Computed values

PBE predicts that the (112̄0) facet of ilmenite magnesium metastannate (film thickness 7.9 Å) (remark: doubtful: it includes the strain energy of another functional's geometry) has a surface energy of 1.56 J/m2.

MACE-MPA-0 (machine-learned potential) gives Zn₂GeSiN₄ in Pc, monoclinic a volume of 11.2 Å³/atom.

PBE+D3(BJ) gives a free-standing 2D crystal of WMoS₂Se₂ in Cm, monoclinic (2L) (remark: doubtful) an ionization energy of 5.16 eV.

r2SCAN gives AlGaMgO4 in Imma a volume of 9.9 Å³/atom.

r2SCAN gives the (001) facet of MgCuAl₂ intermetallic in Cmcm, orthorhombic (film thickness 14.2 Å) (remark: doubtful: it includes the strain energy of another functional's geometry) a surface energy of 1.54 J/m2.

PBE predicts that CrGaS2Br2 in Pmm2 (remark: doubtful) has a hole mass (harmonic mean over directions) of 6.124 m_e.

r2SCAN+D3(BJ) predicts that Pb substituting for In in InGaPSb in P3m1 (1 in 9) (remark: doubtful: it includes the strain energy of another functional's geometry) has a substitution energy of 1.23 eV.

PBEsol+D3 predicts that the (112̄0) facet of CdZn₂SSe₂ in P3m1, trigonal (film thickness 4.0 Å) has an electron affinity of 3.17 eV.

PBEsol predicts that the (112̄0) facet of PtCuSn₂ intermetallic in P3̄m1, trigonal (film thickness 4.1 Å) has a surface energy of 0.98 J/m2.

PBE predicts that a neutral As interstitial in Pd5InAs in P4/mmm (28-atom cell) has a density of states within about 0.4 eV of the Fermi level of 0.357 states/eV per atom.

PBEsol predicts that Ga_Cu⁰ in barium copper gallium phosphide (BaCuGaP₂) in I4̄m2, tetragonal (calculated in a cell of 25 atoms) (remark: doubtful) has a density of states within about 0.4 eV of the Fermi level of 0.206 states/eV per atom.

PBEsol gives AlIn3As4 in P-43m a shear modulus (Hill average) of 29.31 GPa, a Young's modulus (Hill average) of 75.58 GPa, an energy of mixing from InAs and AlAs in the F-43m structure of 8.241 meV/atom, a Poisson's ratio (Hill average) of 0.289, a Vickers hardness (empirical estimate) of 4.426 GPa and a longitudinal speed of sound in a polycrystal of 4.358 km/s.

PBEsol predicts that Nb₂SiC in P4/mmm, tetragonal has a density of states within about 0.4 eV of the Fermi level of 0.521 states/eV per atom.

PET-MAD-S 1.6+D3(BJ) (machine-learned potential) gives a free-standing 2D crystal of 1T-stannic selenide (1-layer slab) a cleavage energy of 0.30 J/m2.

PBEsol predicts that SnSi₃S₄Se₄ in P1, triclinic (remark: doubtful) has a hole mass (harmonic mean over directions) of 0.717 m_e.

PBE0@PBE gives the (010) facet of ditantalum pentoxide (Ta₂O₅) in Cmmm, orthorhombic (film thickness 12.9 Å) an ionization energy of 7.18 eV.

GFN1-xTB (tight binding) gives HfGeSi4N8 in I-4 a shear modulus (Hill average) of 60.84 GPa, a Young's modulus (Hill average) of 163.3 GPa, a highest zone-centre vibration of the computed cell of 855.1 cm⁻¹, a Poisson's ratio (Hill average) of 0.342, a longitudinal speed of sound in a polycrystal of 7.126 km/s and a transverse speed of sound in a polycrystal of 3.492 km/s.

PBE0 predicts that Hg_Zn⁰ in Hg₂ZnS₂Se in P3m1, trigonal (calculated in a cell of 24 atoms) has a theoretical widest gap near the Fermi level of 1.062 eV and a theoretical gap between filled and empty levels of 1.062 eV.

r2SCAN gives Sn substituting for P in In4PAs2Sb in P3m1 (1 in 4) a theoretical gap between filled and empty levels of 0.000 eV.

PBEsol gives the (111) facet of L12 Fe₃Pt in Pm3̄m, cubic (film thickness 4.3 Å) a work function of 4.86 eV.

r2SCAN predicts that V_N⁰ (site 5 of 5) in Ga₄Al₂N₅P in P3m1, trigonal (calculated in a cell of 36 atoms) has a density of states within about 0.4 eV of the Fermi level of 0.140 states/eV per atom.

LDA predicts that Hf₂ZrS₄Se₂ in Cm, monoclinic (remark: doubtful: it includes the strain energy of another functional's geometry) has an energy of mixing from Hf3S4Se2 and Zr3S4Se2 in the C2/m structure of 1.271 meV/atom.

PBE gives the (010) surface of Ga3Al2P4As in Cm (5.8 Å film) (remark: doubtful: it includes the strain energy of another functional's geometry) a surface energy of 0.83 J/m2.

PBE predicts that Al_Si in β-trisilicon tetranitride (substitution level 1/12) has a lattice constant a of 7.719 Å, a lattice constant c of 2.941 Å, a mean distance from the doped site to its 4 nearest neighbours of 1.844 Å and a change in volume per atom of 1.672 %.

HSE06 gives a free-standing 2D crystal of SnPt₂S₂Te₄ a theoretical band gap of 1.60 eV.

r2SCAN gives the (001) surface of AuInSn in C2/m (17.4 Å film) a work function of 4.12 eV.

MACE-MPA-0 (machine-learned potential) predicts that Si3Ge5 in Cm has an energy of mixing from Si and Ge in the C2/m structure of 9.344 meV/atom.

PBEsol gives strontium hafnium tin oxide (Sr₂HfSnO₆) in I4/m, tetragonal (remark: doubtful) a hole mass (harmonic mean over directions) of 2.132 m_e.

LDA gives FeCoNi intermetallic in P3m1, trigonal a density of states within about 0.2 eV of the Fermi level of 1.516 states/eV per atom, a mean Fermi velocity of 2.259 10⁵ m/s, a spin polarisation near the Fermi level of -30.12 % and a largest spin moment on one atom of 2.014 μB.

r2SCAN+D3(BJ) gives a sheet of Mo2S3Te in Cm (2 layers) a cleavage energy of 0.52 J/m2.

LDA gives zirconium tungsten nitride (ZrWN₂) in P6̄, hexagonal a density of states within about 0.4 eV of the Fermi level of 0.167 states/eV per atom.

PBE gives the (101̄1) facet of rhombohedral trinickel disulphide (film thickness 4.1 Å) a mean distance to the nearest neighbour of 2.214 Å, a distance between the film's outermost nuclei of 2.079 Å and a shortest distance between two atoms of 2.202 Å.